{"formula": "amorphous InGaZnO_x (In/Ga/Zn molar ratio 5/1/6)", "case": "In atom (bonded to 5 O; 3.37 Å from the defect) at an O vacancy (charge 0; the missing O was bonded to 3 In; nearest metals In at 1.3 Å, In at 2.2 Å, In at 3.0 Å, Zn at 3.3 Å and In at 3.3 Å)", "xc": "DFT-r2SCAN", "remark": "not checked against measurements; a learned potential made the glass; includes a lasting rearrangement of the glass; with the core hole its sign may differ", "initial-state In 1s binding-energy shift (relative to its element's mean in the defect-free film) [eV]": 0.04, "initial-state In 1s binding-energy shift (relative to the same atom without the defect) [eV]": -0.06}
{"formula": "amorphous InGaZnO_x (In/Ga/Zn molar ratio 4/1/1)", "case": "In atom (bonded to 6 O; 3.94 Å from the defect) at interstitial H (charge -1; as H on metal; nearest metals Zn at 1.7 Å, In at 2.1 Å, Ga at 2.2 Å, In at 3.2 Å and In at 3.7 Å)", "xc": "DFT-r2SCAN", "remark": "not checked against measurements; a learned potential made the glass; usually not the lowest form at this charge; includes a lasting rearrangement of the glass; without the cell's charged background, about 0.2 eV higher per unit of positive charge; with the core hole its sign may differ", "initial-state In 1s binding-energy shift (relative to its element's mean in the defect-free film) [eV]": -0.01, "initial-state In 1s binding-energy shift (relative to the same atom without the defect) [eV]": 0.21}
{"formula": "amorphous InGaZnO_x (In/Ga/Zn molar ratio 3/1/1)", "case": "In atom (bonded to 5 O; 3.89 Å from the defect) at interstitial H (charge +1; as a hydroxyl; nearest metals In at 2.6 Å, In at 2.7 Å, Zn at 2.9 Å, In at 2.9 Å and In at 3.1 Å)", "xc": "DFT-r2SCAN", "remark": "not checked against measurements; a learned potential made the glass; without the cell's charged background, about 0.2 eV higher per unit of positive charge; with the core hole its sign may differ", "initial-state In 1s binding-energy shift (relative to its element's mean in the defect-free film) [eV]": 0.21, "initial-state In 1s binding-energy shift (relative to the same atom without the defect) [eV]": 0.11}
{"formula": "amorphous InGaZnO_x (In/Ga/Zn molar ratio 3/1/2)", "case": "In atom (bonded to 5 O; 3.58 Å from the defect) at an O vacancy (charge +2; the missing O was bonded to 2 In and 2 Zn; nearest metals Zn at 1.9 Å, In at 2.2 Å, In at 2.3 Å, Zn at 2.5 Å and In at 3.6 Å)", "xc": "DFT-r2SCAN", "remark": "not checked against measurements; a learned potential made the glass; without the cell's charged background, about 0.2 eV higher per unit of positive charge; with the core hole its sign may differ", "initial-state In 1s binding-energy shift (relative to its element's mean in the defect-free film) [eV]": 0.14, "initial-state In 1s binding-energy shift (relative to the same atom without the defect) [eV]": 0.20}
{"formula": "amorphous InGaZnO4 of low density (4.75 g/cm³)", "case": "In atom (neighbours O at 2.08, 2.08, 2.12, 2.24, 2.28 and 2.39 Å; nearest metal Ga at 3.01 Å), defect-free, quenched sample 2", "xc": "DFT-r2SCAN", "remark": "not checked against measurements; a learned potential made the glass", "initial-state In 1s binding-energy shift (relative to its element's mean in the defect-free film) [eV]": -0.53}
{"formula": "amorphous InGaZnO_x (In/Ga/Zn molar ratio 4/2/3)", "case": "In atom (bonded to 6 O; 3.24 Å from the defect) at interstitial H (charge -1; as H on metal; nearest metals Zn at 1.6 Å, Zn at 2.0 Å, Ga at 2.5 Å, In at 3.2 Å and In at 3.2 Å)", "xc": "DFT-r2SCAN", "remark": "not checked against measurements; a learned potential made the glass; usually not the lowest form at this charge; without the cell's charged background, about 0.2 eV higher per unit of positive charge; with the core hole its sign may differ", "initial-state In 1s binding-energy shift (relative to its element's mean in the defect-free film) [eV]": -0.12, "initial-state In 1s binding-energy shift (relative to the same atom without the defect) [eV]": -0.01}
{"formula": "non-crystalline In-Zn oxide of metal composition In:Zn = 5:1", "case": "In atom (neighbours O at 2.02, 2.08, 2.13, 2.14 and 2.28 Å; nearest metal Zn at 3.03 Å; 2.6 Å from the defect) at an O vacancy (charge +2; the missing O was bonded to 4 In; nearest metals In at 2.3 Å, In at 2.5 Å, In at 2.6 Å, In at 2.7 Å and Zn at 3.2 Å)", "xc": "DFT-r2SCAN", "remark": "not checked against measurements; a learned potential made the glass; without the cell's charged background, about 0.2 eV higher per unit of positive charge; with the core hole its sign may differ", "initial-state In 1s binding-energy shift (relative to its element's mean in the defect-free film) [eV]": -0.11, "initial-state In 1s binding-energy shift (relative to the same atom without the defect) [eV]": -0.33}
{"formula": "amorphous In-Zn oxide (In:Zn = 1:1)", "case": "In atom (bonded to 5 O; 2.85 Å from the defect) at interstitial H (charge +1; as a hydroxyl; nearest metals In at 2.6 Å, In at 2.6 Å, In at 2.7 Å, In at 2.8 Å and In at 2.8 Å)", "xc": "DFT-r2SCAN", "remark": "not checked against measurements; a learned potential made the glass; includes a lasting rearrangement of the glass; without the cell's charged background, about 0.2 eV higher per unit of positive charge; with the core hole its sign may differ", "initial-state In 1s binding-energy shift (relative to its element's mean in the defect-free film) [eV]": 0.29, "initial-state In 1s binding-energy shift (relative to the same atom without the defect) [eV]": -0.19}